IrRhIn4 (P4/mmm)
functional: r2SCAN
electronic density of states near the Fermi level (within about 0.2 eV): 0.502 states/eV per atom

MoAu5 (P-62m), +2% biaxial strain in the (0001) plane
functional: vdW-DF-cx
electronic density of states near the Fermi level (within about 0.2 eV): 0.624 states/eV per atom
electron spin polarization in an energy window around EF: 14.45 %
maximum atom-resolved spin moment: 0.692 μB

Co5 Cu2 Ru1 (Immm), +3% shear strain between [001] and [100]
functional: PBEsol
electronic density of states near the Fermi level (within about 0.2 eV): 1.245 states/eV per atom
electron spin polarization in an energy window around EF: -43.42 %
maximum atom-resolved spin moment: 1.580 μB
E(ε) − E(0): 4.827 meV atom⁻¹
σ_shear: 4.613 GPa

Sc2Co3Ga (R-3m)
functional: BEEF-vdW
electronic density of states near the Fermi level (within about 0.2 eV): 1.159 states/eV per atom

C1 Nb3 Sn1 (Cmcm), +1% biaxial strain in the (100) plane
functional: PBEsol
remark: doubtful
electronic density of states near the Fermi level (within about 0.2 eV): 0.681 states/eV per atom
E(ε) − E(0): 1.862 meV atom⁻¹

1T-HfTe2 (P-3m1), +1.2% shear strain between [11-20] and [0001]
functional: rev-vdW-DF2
electronic density of states near the Fermi level (within about 0.2 eV): 0.293 states/eV per atom
mean carrier speed at the Fermi energy: 4.580 10⁵ m/s
E(ε) − E(0): 0.225 meV atom⁻¹
σ_shear: 0.204 GPa

Hf3Pt (Cmcm)
functional: HSE06
electronic density of states near the Fermi level (within about 0.2 eV): 0.742 states/eV per atom

Ca2Au2GaSn3 (Cm), at 0.5 GPa
functional: vdW-DF-cx
remark: doubtful: the result may owe much to the strain of another method's geometry
electronic density of states near the Fermi level (within about 0.2 eV): 0.315 states/eV per atom

Ni1 Sn8 (P-62m)
functional: SG4
electronic density of states near the Fermi level (within about 0.2 eV): 0.436 states/eV per atom

Al3 Co2 Ni1 (P4/mmm)
functional: rev-vdW-DF2+SOC
electronic density of states near the Fermi level (within about 0.2 eV): 0.594 states/eV per atom

Nb3VCo2Si4 (C2)
functional: HSE06
electronic density of states near the Fermi level (within about 0.2 eV): 0.438 states/eV per atom

Ir3Pt2Al5 (P4/mmm), -2% biaxial strain in the (001) plane
functional: HSE06
electronic density of states near the Fermi level (within about 0.2 eV): 0.180 states/eV per atom

C1 N4 Ta5 (R-3m), at 4.5 GPa
functional: HSE06
electronic density of states near the Fermi level (within about 0.2 eV): 0.318 states/eV per atom

Sn1 Ta1 Ti2 (P4_2/mmc), +1% biaxial strain in the (001) plane
functional: HSE06
electronic density of states near the Fermi level (within about 0.2 eV): 1.325 states/eV per atom
E(ε) − E(0): 2.477 meV atom⁻¹
direction-averaged in-plane stress σip (positive for tension): 2.075 GPa

Ca1 Co2 Ga1 Y1 (Imm2)
functional: r2SCAN-L
electronic density of states near the Fermi level (within about 0.2 eV): 0.822 states/eV per atom

Ga4AlN2As3 (R3m), +1% uniaxial strain along [1-100]
functional: r2SCAN
electronic density of states near the Fermi level (within about 0.2 eV): 0.060 states/eV per atom
E(ε) − E(0): 0.527 meV atom⁻¹
uniaxial stress (+ tensile, − compressive): 0.911 GPa

Co4 Ru1 W1 (F-43m)
functional: HSE06
electronic density of states near the Fermi level (within about 0.2 eV): 0.345 states/eV per atom
electron spin polarization in an energy window around EF: -74.79 %
maximum atom-resolved spin moment: 2.013 μB

Co1 Pt7 (I4/mmm), +1.6% biaxial strain in the (001) plane
functional: PBEsol
electronic density of states near the Fermi level (within about 0.2 eV): 1.415 states/eV per atom
electron spin polarization in an energy window around EF: -24.50 %
maximum atom-resolved spin moment: 2.037 μB
E(ε) − E(0): 7.349 meV atom⁻¹
direction-averaged in-plane stress σip (positive for tension): 4.929 GPa

Se4 Te2 Ti3 (P-6m2)
functional: HSE06+D3(BJ)
electronic density of states near the Fermi level (within about 0.2 eV): 0.172 states/eV per atom

Al1 Nb2 Ru5 (Pmmm)
functional: LDA
electronic density of states near the Fermi level (within about 0.2 eV): 0.889 states/eV per atom

Al1 Co1 Ni5 (I4mm), on the lattice of CoCu5Al
functional: GAM
electronic density of states near the Fermi level (within about 0.2 eV): 1.380 states/eV per atom
electron spin polarization in an energy window around EF: -73.94 %
maximum atom-resolved spin moment: 1.982 μB

Zr3In2Ga (P4/mmm)
functional: r2SCAN
electronic density of states near the Fermi level (within about 0.2 eV): 0.590 states/eV per atom

Al1 Co3 Rh3 Ta1 (Amm2), +2.25% shear strain between [001] and [010]
functional: TPSS
electronic density of states near the Fermi level (within about 0.2 eV): 0.874 states/eV per atom

Bi1 In1 Sn1 (I4mm)
functional: PBEsol+D3
electronic density of states near the Fermi level (within about 0.2 eV): 0.541 states/eV per atom
mean carrier speed at the Fermi energy: 10.24 10⁵ m/s